First-principles data

Task: estimate the PBE result for cubic scandium(III) nitride (at 20 GPa).
Answer: density of states within about 0.2 eV of the Fermi level 0.029 states/eV per atom

Task: estimate the PBEsol result for SnRuPb2O6 [P4/mmm, tetragonal].
Answer: density of states within about 0.2 eV of the Fermi level 0.357 states/eV per atom, spin polarisation near the Fermi level 10.79 % and largest spin moment on one atom 0.788 μB

Task: estimate the r2SCAN result for Al2NiHf [I4/mmm, tetragonal] (at 4.5 GPa).
Answer: density of states within about 0.2 eV of the Fermi level 0.603 states/eV per atom

Task: estimate the revPBE+D3(BJ)+U result for an ultrathin sheet of CuSnO2 (remark: doubtful).
Answer: density of states within about 0.2 eV of the Fermi level 0.293 states/eV per atom